DFT results

## TiCl2 (space group R3m), sheet, 2 layers
PET-MAD-S 1.6+D3(BJ) (machine-learned potential) results
cleavage energy: 0.34 J/m2

## Nb1 Ni4 Rh1 (space group F-43m), Rh_Nb (q = 0), 24-atom supercell
PBEsol results
density of states within about 0.4 eV of the Fermi level: 1.348 states/eV per atom
spin polarisation near the Fermi level: -9.22 %
largest spin moment on one atom: 0.289 μB

## As1 Co4 Sb3 (space group Pmm2), Sn_As, substitution level 1/4
PET-OMAD-S (machine-learned potential) results
substitution energy: 0.06 eV

## Co5 Cr2 Ir1 (space group I4/mmm)
PBEsol results
remark: doubtful
energy of formation: -0.02 eV/atom

## Ba2IrNiZn6 (space group R-3m), (11-20) surface, 9.9 Å film
r2SCAN results
density of states within about 0.2 eV of the Fermi level: 0.434 states/eV per atom

## Al2 Nb1 O8 Ta1 (space group C2), Ta_Al (q = 0) (site 2 of 2), 24-atom supercell
AM05 results
remark: doubtful: the moment doesn't fit the electron count, so bands are partly filled on this k-mesh
net spin moment of the cell: 1.698 μB
largest spin moment on one atom: 0.532 μB

## N2 Nb1 Ti1 (space group P2/m)
OFR2 results
density of states within about 0.4 eV of the Fermi level: 0.442 states/eV per atom

## Co2 Ir1 (space group C2/m), (001) slab, 11.6 Å thick film
PBEsol results
net moment: 1.15 μB/atom